1. cubic TaK2SbO6 (space group Fm-3m, no. 225): r2SCAN meta-GGA enthalpy of formation -2.34 eV/atom
2. Cu3MgS8 (space group P2/m): r2SCAN meta-GGA enthalpy of formation -0.38 eV/atom